First-principles data

compound; case; theory; remark; result
non-crystalline In–Ga–Zn oxide with [In]:[Ga]:[Zn] = 10:1:1; "In atom (bonded to 5 O; 3.34 Å from the defect) at an O vacancy holding one H (charge -1; as H on metal; the missing O was bonded to 4 In; nearest metals In at 1.7 Å, In at 1.9 Å, In at 2.2 Å, In at 3.1 Å and In at 3.7 Å)"; r2SCAN meta-GGA; "not checked against measurements; a learned potential made the glass; it may ionize in a larger cell; metals trap two of the electrons, and in HSE06 such forms are almost never as stable as charge +1; without the cell's charged background, about 0.2 eV higher per unit of positive charge; with the core hole its sign may differ"; "initial-state In 1s binding-energy shift (relative to its element's mean in the defect-free film) 0.48 eV; initial-state In 1s binding-energy shift (relative to the same atom without the defect) -0.01 eV"
Si(100)-(2×1) with 0.5 ML OH and 0.5 ML H, one of each per dimer, every OH on the same side of the dimer row; reaction O-H* + MoO2Cl2 → O-MoO2Cl* + HCl (first ligand exchange), lateral cell area of 1.18 nm²; r2SCAN+rVV10; -; "H-Cl distance at the transition state (a bond that the reaction forms) 1.42 Å; Mo-O distance at the transition state (a bond that the reaction forms) 2.01 Å; O-H distance at the transition state (a bond that the reaction breaks) 1.39 Å; Mo-Cl distance at the transition state (a bond that the reaction breaks) 2.80 Å; lower bound on the transition state's imaginary frequency 343 cm-1"
the gas-phase dissociative ionization e⁻ + GaMe3(PH3) → GaMe3⁺ + PH3 + 2 e⁻; -; CCSD(T)//ωB97X-D3(BJ); not checked against measurements; thermochemical threshold energy at 0 K 8.96 eV
reaction TiF2* + H* → TiF* + HF* on the Si/Ti-terminated Ti5Si3(0001) surface; -; RPBE//rev-vdW-DF2; "this method puts whole depositions too far uphill; its magnetic state may differ from rev-vdW-DF2's; the program warned about an electronic state"; reaction energy (each species adsorbed separately) 2.85 eV
amorphous InGaZnO4 with one O atom replaced by Cl; averaged across sites; DD-PBE0; "a learned potential made the glass; not checked against measurements; some of its traps are shallow in r2SCAN, and may ionise in a larger cell"; transition level below conduction band (+1/-1) -0.29 eV
amorphous Al2O3 surface with OH at an areal density of 7.2 nm⁻²; "surface Al atom (bonded to 5 O; 1.9 Å below the adsorbate-free surface's top heavy atom) beside intact adsorbed AlMe2(OiPr), surface coverage 0.90 nm⁻²"; r2SCAN on r2SCAN+rVV10 geometries; "one small patch, and a learned potential made the glass; the surface is metastable, as it has a lower form; a bond of the surface opens"; "Bader charge of Al (ground state) 2.50 e; Bader charge of Al (with the core hole, counting its charge) 2.95 e"
charge-compensated Ba-doped tetragonal ZrO2 (P42/nmc) with Ba on 3.12% of cation sites and vacancies on 1.56% of O sites; Zr31BaO63 SQS supercell, one configuration, matched to the polar phase's (111) plane at +3% biaxial strain, own lowest-energy orientation; DFT (PBEsol); "not checked against measurements; the tetragonal cell is distorted, and is tetragonal only on average"; "shortest edge of the pseudocubic cell 5.156 Å; middle edge of the pseudocubic cell 5.172 Å; longest edge of the pseudocubic cell 5.237 Å"
free-standing HfO2 slab (parent phase: monoclinic P21/c, orientation: (110), cation layers: 8); 2 Cl in place of one O, substitution density 1 per 38 Å² on each surface; r2SCAN+rVV10; "the same calculation in HSE06 missed its lab check; the k-mesh can miss a band edge"; ionisation energy (from the bulk band edge, mean of both faces) 8.86 eV
one Ne atom on free-standing graphene with a ten-atom hole (two fused rings) whose 8 rim atoms each carry one H; -; RPBE-D3(0) on r2SCAN+rVV10 geometries; "r2SCAN+rVV10 missed its lab check on the few such cases measured; partly strain, at r2SCAN+rVV10's lattice constant; only a gas that has settled in a well meets a barrier"; energy relative to the free gas (at the transition state for passing through) -0.050 eV
reaction Ru(Me-amd)* → Ru(CH3NC(CH3)NCH2)* + H* on Ru(10-11); Me-amd: N,N'-dimethylacetamidinate; RPBE//rev-vdW-DF2; this method puts whole depositions too far uphill; reaction energy (each species adsorbed separately) -0.64 eV
carbon-doped oxide (SiCOH) with one CH3 for every three Si (amorphous Si30C10O55H30 model); reaction Si-O + NH3 → Si-NH2 + H-O of one molecule with one Si-O bond, at one 1.63 Å bond in a bridge with Si–O–Si angle 151°, chosen for an energetically low product, nearest neighbours 3 O and 1 C for the attacked Si and 2 Si for the leaving O; PBE0-D3(BJ) on r2SCAN+rVV10 geometries; the glass is a bond-switching model; "calculated gap of the cell at Γ (before the molecule comes) 8.00 eV; calculated gap of the cell at Γ (with the molecule beside it, before it reacts) 6.79 eV; calculated gap of the cell at Γ (at the transition state) 6.94 eV; calculated gap of the cell at Γ (in the product) 7.10 eV"
H2NCH2CH2NH2 → CH2NH2 + CH2NH2 (gas phase); parent molecule: ethylenediamine; B2GP-PLYP-D3(BJ)//ωB97X-D3(BJ); not checked against measurements; bond dissociation energy at 0 K 3.07 eV
amorphous SiO2 surface with OH at an areal density of 4.1 nm⁻²; "surface O atom (bonded to Si, and to Si of the adsorbate; 0.4 Å below the adsorbate-free surface's top heavy atom) beside the adsorbed product of the step O-H* + SiMe3(NEt2) → O-SiMe2(NEt2)* + CH4, surface coverage 0.69 nm⁻²"; r2SCAN+rVV10; "one small patch, and a learned potential made the glass; the surface is metastable, as it has a lower form; the product may have lower forms"; "bond length O-Si 1.60 Å; bond length O-Si (to the adsorbate) 1.64 Å"
AlN(10-10), with one OH on each top Al and one H on each top N, after adsorbing 1.1 HCl per nm²; removal of one surface atom as NH3(g), A = 0.93 nm² per surface cell; HSE06//r2SCAN+rVV10; "not checked against measurements; an upper bound; the starting surface has a lower form"; removal energy (at the easiest site found, with any ligands taken from the surface) -0.49 eV
gas-phase dissociative ionization e⁻ + Se(NH2)(OiPr) → Se(OiPr) + NH2⁺ + 2 e⁻; -; ωB97M-V//ωB97X-D3(BJ); not checked against measurements; thermochemical threshold energy at 0 K 13.65 eV
reaction Al(N(CH3)2)2(EtCp)* → Al(N(CH3)2)2* + (EtCp)* on Al/Ir-terminated IrAl(110); -; r2SCAN+rVV10//rev-vdW-DF2; the same calculation in rev-vdW-DF2 missed its lab check; "activation barrier from the adsorbed reactant 0.81 eV; energy of the transition state relative to the gas-phase reactant -3.38 eV"
the gas-phase reaction Mg(nPr)2 → Mg(nPr) + nPr; -; a collision-limit estimate on ωB97M-V//PBE0-D3(BJ); not checked against measurements; "log10 of an upper bound on the high-pressure rate constant in s⁻¹ (200 °C) -7.2; log10 of an upper bound on the high-pressure rate constant in s⁻¹ (300 °C) -2.4; log10 of an upper bound on the high-pressure rate constant in s⁻¹ (400 °C) 1.0"
amorphous In-Ga-Zn oxide (In:Ga:Zn = 1:1:4); "Zn atom (bonded to 4 O; to 5 O without the defect; 2.61 Å from the defect) at an O vacancy holding one H (charge +1; as H on metal; the missing O was bonded to 1 In, 1 Ga and 2 Zn; nearest metals Ga at 1.9 Å, Zn at 2.0 Å, In at 2.5 Å, Zn at 2.6 Å and Zn at 3.3 Å)"; r2SCAN meta-GGA; "not checked against measurements; a learned potential made the glass; without the cell's charged background, about 0.2 eV higher per unit of positive charge; with the core hole its sign may differ"; "initial-state Zn 1s binding-energy shift (relative to its element's mean in the defect-free film) 0.14 eV; initial-state Zn 1s binding-energy shift (relative to the same atom without the defect) 0.27 eV"
gas-phase reaction e + B(OH) → OH⁺ + B + 2e; -; B2GP-PLYP-D3(BJ)//ωB97X-D3(BJ); not checked against measurements; thermochemical threshold energy at 0 K 19.61 eV
interstitial Co in organosilicate glass (SiCOH) with a CH3/Si ratio of 2/3; total charge +1, E_F halfway between the band edges, sample mean over cells with the metal at each cell's lowest-energy site; PBEsol on r2SCAN geometries; "not checked against measurements; the glass is a bond-switching model"; "solution energy (against bulk Co) 3.69 eV; solution energy (against a free Co atom) -2.13 eV"
the gas-phase dissociative ionization e⁻ + BMe2(O2CH) → BMe2 + O2CH⁺ (rearranged) + 2 e⁻; -; PBE0-D3(BJ)//ωB97X-D3(BJ); not checked against measurements; thermochemical threshold energy at 0 K 13.12 eV
wet-chemical oxidation of the Si-H bond in Si(OH)F2-H with aqueous PAA (peracetic acid); 3 more waters included explicitly, 1 mol dm⁻³ etchant, oxidation proceeds stepwise; LC-ωPBE-D3(BJ)/SMD//B3LYP-D4; "this method missed its lab check; the change with temperature is unreliable"; log10 of the Eyring rate per bond in s⁻¹ (80 °C, 1 mol/L of etchant) -3.6
amorphous Si3N4 with surface densities of 4.3 NH2 and 4.3 NH per nm²; diethyl sulfide adsorbed, slab cell with a surface area of 1.16 nm²; optB88-vdW//r2SCAN+rVV10; "not checked against measurements; one patch of a glass that a learned potential made; the slab has a lower form"; molecular adsorption energy (negative if bound) -0.77 eV
titanium-doped tetragonal-phase Hf0.5Zr0.5O2 (P42/nmc), doping level 6.25% of cation sites; Hf15Zr15Ti2O64 SQS supercell, one configuration, matched to the polar phase's (001) plane at -1% biaxial strain, own lowest-energy orientation; DFT (PBEsol); "the same calculation in r2SCAN+rVV10 missed its lab check; the tetragonal cell is distorted, and is tetragonal only on average; functionals disagree widely"; "mean static permittivity (at fixed strain) 30.8; static permittivity normal to the film (at fixed strain, with its fourfold axis in the film's plane) 36.3; lowest principal static permittivity (at fixed strain) 21.2; middle principal static permittivity (at fixed strain) 33.6; highest principal static permittivity (at fixed strain) 37.7"
Pca2_1 Hf0.5Zr0.5O2 (001) slab in vacuum (6 cation layers); polar axis c, Hf and Zr in alternate planes, 1×2 cell, with 2 × (OH⁻ added on the positive face and H⁺ added on the negative face), doped with 2 N for O and 1 O vacancy per 53 Å² cell, dopants in the outermost cation layer at the polarization's positive face; r2SCAN+rVV10; "this method missed its lab check; includes a lasting rearrangement of the host; includes the doped film's leaving its phase with the dopants in the middle"; segregation energy from the film's middle (negative if favorable) -0.468 eV per N
beryllium- and tantalum-doped TiO2 anatase (1 Be and 2 Ta in place of titanium in 16 formula units); space group P1, lowest-energy configuration sampled, fully relaxed at zero pressure, a ≤ b in the parent anatase frame, single domain, strain held fixed, 0 K; r2SCAN+rVV10 with PBEsol's Born charges and ε∞; "this method missed its lab check; the cell is polar, so this may be a frozen ferroelectric's response"; "mean static permittivity 45.0; static permittivity along a 51.3; static permittivity along b 59.4; static permittivity along c 24.4"
zinc diffusion along the Σ5 (210)[001] symmetric tilt grain boundary in fcc aluminum; -; r2SCAN meta-GGA; this method missed its lab check; segregation energy from its most stable site in bulk Al (negative if bound) -0.21 eV
reaction MoCp(CO)2(NO)* → MoCp(CO)(NO)* + CO* on Mo(321) precovered with 1.8 (Cp) per nm²; lateral cell area: 1.67 nm²; harmonic transition-state theory on r2SCAN+rVV10//rev-vdW-DF2; "the same calculation in rev-vdW-DF2 missed its lab check on clean surfaces' barriers; may be too fast, as any rise to the separated fragments isn't counted"; log10 of the reaction probability per collision from the gas (300 °C, if the layer doesn't block it) 0.0
gas-phase reaction NiCl2(SMe2) → NiCl2 + Me2S; -; PBE0-D3(BJ); -; "Ni-S distance to the leaving ligand in the reactant 2.313 Å; total Wiberg-Mayer bond order to the leaving ligand 0.39; relaxed force constant of the bond that breaks 90 N/m; Bader charge on the leaving ligand in the reactant 0.22 e; electronic dissociation energy to unrelaxed fragments 133 kJ/mol"
Al-for-Ru substitution in amorphous Ru72B28; arithmetic mean over sites; RPBE on r2SCAN geometries; "not checked against measurements; a learned potential made the glass"; substitution energy (against bulk Al and bulk Ru) -1.13 eV
gas-phase reaction YI3 → YI2 + I; -; a collision-limit estimate on PBE0-D3(BJ); not checked against measurements; "log10 of an upper bound on the high-pressure rate constant in s⁻¹ (200 °C) -23.8; log10 of an upper bound on the high-pressure rate constant in s⁻¹ (300 °C) -16.7; log10 of an upper bound on the high-pressure rate constant in s⁻¹ (400 °C) -11.7"
Ti(NH)Br2* → TiNBr2* + H* on N/Ti-terminated TiN(100); -; harmonic transition-state theory on r2SCAN+rVV10//rev-vdW-DF2; the same calculation in rev-vdW-DF2 missed its lab check on barriers; "log10 of the forward rate constant in s⁻¹ (200 °C) 0.2; log10 of the forward rate constant in s⁻¹ (300 °C) 2.3; log10 of the forward rate constant in s⁻¹ (400 °C) 3.8; log10 of the backward rate constant in s⁻¹ (300 °C, per site at unit coverages) 6.9"